BEEF-vdW on rev-vdW-DF2 geometries gives an ordered monolayer of the amine C4H11N (R-NH2 → RNH2*, R = butyl) on bare tetragonal SrTiO3(001), SrO-ended (remark: not checked against measurements; a small difference, which magnifies errors) a reaction energy per added molecule (on going from 3.30 to 4.95 per nm², negative if favourable) of -1.0 eV.

PBEsol on r2SCAN+rVV10 geometries predicts that the 4-cation-layer free-standing (001) slab of α-PbO2-structured GeO2 (Pbcn) (bare slab, Miller indices for a 4.3 × 5.3 × 4.8 Å cell) (remark: not checked against measurements) has a surface energy (mean of both faces) of 1.22 J/m² and an energy relative to the bulk rutile (P42/mnm) phase of 535.7 meV per cation.

PBEsol on HSE06 geometries predicts that the Pd_C defect in diamond (C) (spin-1/2 defect with charge +1 in a roughly C_3v configuration) has a net spin on all the C atoms of 0.80 electrons and a net spin on all the Pd atoms of 0.20 electrons.

optB88-vdW//rev-vdW-DF2 predicts that the reaction Hf(CH3O)(MeCp)2(CH3)* → Hf(cyclo[C(CH2)CHCHCHCH])(CH3O)(MeCp)(CH3)* + H* on Si-terminated HfSi(210) (axes b < c < a) (remark: this method puts whole depositions too far uphill; an adsorbate's ring lies on the surface, and has nearly left its metal) has a reaction energy (each species adsorbed separately) of 0.12 eV.

DFT-r2SCAN gives an In atom (with a share of the trapped electrons; neighbours O at 2.07, 2.14, 2.20, 2.28 and 2.43 Å; nearest metal In at 2.85 Å; 1.89 Å from the defect) at an O vacancy with one H 2.9 Å away (charge -1; as H on metal; the missing O was bonded to 3 In; the metals nearest to the vacant site are In at 1.9 Å, In at 1.9 Å, In at 2.0 Å, Zn at 2.9 Å and Ga at 3.5 Å) in a-InGaZnO4 cooled at a rate of 3 × 10¹² K/s (remark: a learned potential made the glass; metals trap two of the electrons, and in HSE06 such forms are almost never as stable as charge +1; includes a lasting rearrangement of the glass) a gain of s electrons in the atom's sphere (relative to the same atom without the defect) of 0.07.

r2SCAN+rVV10 predicts that the band of the bend of OH bonded to Al (the higher in wavenumber of 2 such; one mode per cell) at the reacting site after the step O-H* + HfCl4 → O-HfCl3* + HCl on (1-102)-oriented α-Al2O3 with a hydroxylated surface (4.1 terminal and 4.1 bridging OH sites/nm²) (cell area 1.2 nm²) (remark: such values missed their lab check in r2SCAN+rVV10; the product may have lower forms; less sure, as it couples to atoms that were held) has a harmonic wavenumber of 780 cm-1 and a harmonic wavenumber with D in place of H of 587 cm-1.

RPBE//r2SCAN+rVV10 gives the etch step (*Si)SiI3 + I2(g) → *SiI + SiI4(g) (I2 breaking the last Si-Si back bond; once the site has reacted with 2 HI) on H/Si(111) at a coverage of one H on every top-layer Si atom (1.15 nm² surface cell) (remark: not checked against measurements) an adsorption energy before reaction (negative if bound) of 0.04 eV.

ωB97M-V//ωB97X-D3(BJ) gives the gas-phase dissociation BCl2(iPr-amd) → BCl(iPr-amd) + Cl (iPr-amd: N,N'-diisopropylacetamidinato) (remark: not checked against measurements) a bond dissociation energy at 0 K of 4.53 eV.

r2SCAN+rVV10 gives the reaction Sn-O + H2O → Sn-OH + H-O of one molecule with one Sn-O bond in amorphous SnO2 (at one 1.93 Å bond picked for a low transition state, with the attacked Sn bonded to 5 O, and the leaving O to 2 Sn at an angle of 128° to the bond, before the molecule comes) (remark: a learned potential made the glass) a Bader charge of the attacked Sn of 2.50 e and a Bader charge of the leaving O of -1.23 e.

LAK + Landauer transport predicts that Co at the Sc site of the Σ3 (112) symmetric tilt grain boundary about [1-10] in L1₂ Al3Sc (with 0.61 solute atoms per square nanometre) (remark: the same calculation in r2SCAN missed its lab check on pure metals' clean boundaries; may not be converged) has a specific resistance added to the clean boundary's of 0.17 fΩ m², a specific resistance of 1.94 fΩ m², a mean electron reflection probability of 52.2 % and a Landauer conductance per area of 0.2683 ×10¹⁵ S/m².

HSE06-D3(BJ)//r2SCAN+rVV10 predicts that the reaction O-Sn(OMe)3* + H2O → O-Sn(OH)(OMe)2* + MeOH (co-reactant's ligand exchange; following O-H* + Sn(OMe)4 → O-Sn(OMe)3* + MeOH; the grafted Sn is bonded to two O of the surface) on hydroxylated bixbyite In2O3(111) surface with a bridging OH density of 3.4 nm⁻² (1.78 nm² surface cell) (remark: not checked against measurements) has an adsorption energy before reaction (negative if bound) of -1.20 eV, a reaction energy (from the separated reactants to the separated products) of 0.12 eV, a reaction energy (from the separated reactants to the separated products, at the best site found) of 0.03 eV, a reaction energy (from the separated reactants to the adsorbed products, before desorption) of -0.22 eV and a desorption energy of the gaseous product of 0.34 eV.

LAK on r2SCAN geometries predicts that an O atom (of a hydroxyl; neighbours Zn at 1.99 Å (which has 4 O), In at 2.15 Å (5 O), Zn at 2.32 Å (5 O); H at 0.987 Å; 0.99 Å from the defect) at interstitial H (charge +1; as a hydroxyl; nearest metals Zn at 2.3 Å, Zn at 2.4 Å, In at 2.7 Å, Zn at 2.9 Å and In at 2.9 Å) in amorphous ternary oxide containing indium and zinc in a mole ratio of 2 to 1 (remark: such values missed their lab check; a learned potential made the glass) has a quadrupole coupling C_Q of ¹⁷O of -4.23 MHz and a field-gradient asymmetry η of 0.60.

PBE0-D3(BJ)/SMD//B3LYP-D4 gives the aqueous cleavage of the Si-H bond of Si(OH)-H on an edge of a ten-atom cage cut from silicon and capped with H, as on a (100) face (a cluster model of silicon) by HF2⁻ with NH4⁺ (3 further explicit waters, etchant at 1 mol/L, its parts already together, direct path with no adduct) (remark: this method missed its lab check) a Gibbs energy barrier at 25 °C (largest rise from the reactants or any minimum reached first) of 88.9 kJ/mol and a log10 of the Eyring rate per bond in s⁻¹ (25 °C, 1 mol/L of preassociated etchant) of -2.8.

LAK on r2SCAN geometries gives a Zn atom (bonded to 4 O; 2.54 Å from the defect) at interstitial H (charge +1; as a hydroxyl; nearest metals Ga at 2.4 Å, Zn at 2.5 Å, Zn at 2.5 Å, Zn at 2.7 Å and Zn at 2.7 Å) in amorphous ternary oxide containing gallium and zinc in a mole ratio of 1 to 2 (remark: such values missed their lab check; a learned potential made the glass; includes a lasting rearrangement of the glass) a quadrupole coupling C_Q of ⁶⁷Zn of 30.6 MHz.

DD-PBE0 on HSE06 geometries predicts that Cu_i-Sr_Hf in monoclinic HfO2 (charge 0, spin 1/2, about C1 symmetry, nucleus: Sr with 7 O at 2.27 to 2.48 Å, part of the defect, 3.04 Å from the atom with the most spin) has a quadrupole coupling eQVzz/h of ⁸⁷Sr of 48.0 MHz and a net spin on the atom (in its Voronoi cell) of -0.001 electrons.

DD-r2SCAN predicts that As on Si's site next to Cl on C's site in 4H-SiC (P63mc) (in its lowest form at each charge) (remark: not checked against measurements) has a relaxation volume (charge 0) of 16.7 Å³, a slope of the formation energy with tensile biaxial strain in the (001) plane (charge 0) of -427 meV/%, a slope of the formation energy with tensile strain under uniaxial stress along [100] (charge 0, minimum over orientations) of -187 meV/% and a slope of the formation energy with tensile strain under uniaxial stress along [100] (charge 0, maximum over orientations) of -136 meV/%.

r2SCAN+rVV10//rev-vdW-DF2 predicts that SiH3 adsorbed on Ru(10-15) already carrying 5.9 Si adatoms per square nanometre (surface cell area 1.35 nm²) (remark: the same calculation in rev-vdW-DF2 missed its lab check on clean surfaces) has a formation energy (against SiH4(g) and H2(g)) of -2.78 eV.

PBE0-D3(BJ) on r2SCAN+rVV10 geometries predicts that the reaction Si-O + CH3OH → Si-OCH3 + H-O of one molecule with one Si-O bond in borophosphosilicate glass with three B and two P to 14 Si (modelled as Si28B6P4O75) (at one 1.61 Å bond picked as typical, with the attacked Si bonded to 4 O, and the leaving O to 2 Si at an angle of 137° to the bond) (remark: barely checked against measurements; the glass is a bond-switching model; probably about 0.2 eV too low, to judge by coupled cluster on molecules; the highest of 2 saddles) has a transition-state energy (relative to the free gas and the empty glass) of 1.77 eV and an activation barrier (from the molecule's lowest state beside the bond) of 1.57 eV.

RPBE//rev-vdW-DF2 gives CH2NH2 adsorbed on the Al/Cu-terminated (001) surface of η2-CuAl, indexed with b < c < a (remark: the same calculation in rev-vdW-DF2 missed its lab check) a formation energy (against CH4(g), NH3(g) and H2(g)) of 0.53 eV.

DFT-HSE06 gives interstitial H near the Si3N4/Si(111) interface (site in a-Si3N4 at 0.6 Å from interface no. 1, bound to 1 N in the +1 state and to 1 Si in the -1 state) (remark: one site in one model; one charge is only metastable; its rebonding leaves an atom further out short of a bond; its depth differs with its charge; this method missed its lab check) a transition level above valence band of Si (+1/0) of 3.44 eV, a transition level below conduction band of Si (+1/0) of -2.31 eV, a transition level above valence band of amorphous Si3N4 (+1/0) of 4.93 eV and a transition level below conduction band of amorphous Si3N4 (+1/0) of -0.48 eV.

PBEsol on HSE06 geometries gives the Fe_Zr defect in m-O2Zr (charge -2, spin 2, about C1 symmetry, nucleus: O with 2 Zr at 1.96 to 2.07 Å and 1 Fe at 2.09 Å, 2.09 Å from the atom with the most spin) an isotropic ¹⁷O hyperfine coupling a of -11.5 MHz, an axial ¹⁷O hyperfine coupling b (A∥ = a + 2b) of -2.08 MHz, a quadrupole coupling eQVzz/h of ¹⁷O of 0.47 MHz and a net spin on the atom (in its Voronoi cell) of 0.057 electrons.

r2SCAN ΔSCF on r2SCAN+rVV10 geometries predicts that a C atom (in C8H20N2OTa; bonded to N and 3 C) of the adsorbed product of the step O-Ta(NtBu)(NEt2)2* + H2O → O-Ta(NtBu)(NEt2)(OH)* + HNEt2 (earlier: Ta(NtBu)(NEt2)3 binds at O-H and loses NEt2 as HNEt2) on am-Ta2O5 with a surface OH concentration of 4.7 per nm² (adsorbate coverage of 0.79 per nm²) (remark: not checked against measurements; one small patch, and a learned potential made the glass; the surface is metastable, as it has a lower form; the product may have lower forms) has a core-level C 1s binding-energy shift (relative to C bonded to N and 3 C in gaseous Ta(NtBu)(NEt2)3) of -0.44 eV, an initial-state part of the C 1s shift (relative to C bonded to N and 3 C in gaseous Ta(NtBu)(NEt2)3) of 0.33 eV and a final-state (screening) part of the C 1s shift (relative to C bonded to N and 3 C in gaseous Ta(NtBu)(NEt2)3) of -0.77 eV.

HSE06 ΔSCF on r2SCAN geometries gives an O atom (neighbours Ga at 1.91 Å (which has 4 O), Zn at 1.96 Å (4 O), Zn at 2.11 Å (4 O), In at 2.20 Å (5 O); 2.18 Å from the defect) at an O vacancy (charge +2; the missing O was bonded to 3 Ga and 1 Zn; nearest metals Ga at 2.1 Å, Ga at 2.3 Å, Ga at 2.3 Å, Zn at 2.4 Å and Ga at 3.0 Å) in amorphous 1:3:2 indium-gallium-zinc oxide (remark: not checked against measurements; a learned potential made the glass; without the cell's charged background, about 0.2 eV higher per unit of positive charge) a core-level O 1s binding-energy shift (relative to its element's mean in the defect-free film) of 0.71 eV.

PBEsol ΔSCF on r2SCAN+rVV10 geometries predicts that a C atom (in C2H7O3Si; bonded to 3 H and Si; one of 2 alike) of the adsorbed product of the step O-SiHMe2* + O3 → O-SiMe2(OOOH)* (earlier: SiH2Me2 binds at O-H and loses H as H2) on α-cristobalite SiO2 (101) with silanol number α_OH = 4.9 nm⁻² (single silanols) (adsorbate coverage of 0.61 per nm²) (remark: not checked against measurements; the product may have lower forms) has a core-level C 1s binding-energy shift (relative to C bonded to 3 H and Si in gaseous SiH2Me2) of -0.48 eV.